First-principles data

DFT-r2SCAN predicts that Na6Ca4(O2)(SO4)6 [P3] has a total magnetic moment per atom of 0.00 μB per atom. DFT-r2SCAN gives Pa3Si (protactinium silicide) [P6_3/mmc] a calculated band gap Eg of 0.00 eV. RPBE gives a (121)-oriented surface of Eu3GaO (europium gallium oxide) [Imma] (remark: on (121), next to Eu and Ga) a RPBE energy barrier for N2 dissociation from the molecularly adsorbed state of 0.49 eV and a RPBE energy of N2 fragments coadsorbed on neighboring sites of -1.85 eV. DFT-r2SCAN predicts that L12 CoNi3 [Pm-3m] has a mass density of 9.16 g/cc, an energy relative to competing phases of 29 meV/atom, an atomization energy per atom of 4.66 eV atom⁻¹ and a DOS at the Fermi level of 1.27 per eV per atom. r2SCAN+rVV10 gives CsCdAl2As3 [Ama2] a mass density of 4.67 g/cc, an energy relative to competing phases of 24 meV/atom and an atomization energy per atom of 3.25 eV atom⁻¹. r2SCAN+rVV10 predicts that GdIn17As6Se36 [P1] has a bulk modulus of 30 GPa. r2SCAN+U gives MnGe7V8O32 [Fmm2] a maximum local moment m_max of 2.67 Bohr magnetons, a magnetization of 0.00 T and a lowest energy among non-FM spin configurations, referenced to FM of -1 meV per magnetic atom. r2SCAN+rVV10 gives VGa3 [I4/mmm] a shear modulus G of 95 GPa and a modulus of elasticity of 231 GPa. the study of a defect in DD-RSH-CAM (in r2SCAN+rVV10's lattice) gives a Te vacancy in CdSiTe3 [C222_1] a donor ionisation energy EC − ED calculated with DD-RSH-CAM of 1.62 eV, a DD-RSH-CAM acceptor ionisation energy of the defect, measured from the valence band edge of 1.52 eV and a DD-RSH-CAM depth of the deepest anion vacancy defect level, measured from the nearer of the VBM and CBM of 0.56 eV. r2SCANh predicts that MnBe2P2 (manganese beryllium phosphide) [P-3m1] has an average volume per atom of 14.0 A^3/atom. DFT-r2SCAN predicts that Y7H2O7F5 [C2/m] has a total magnetic moment per atom of 0.00 μB per atom. r2SCAN+rVV10 gives the (10-14) surface of KYTe2 [R-3m] an IP of 4.79 eV.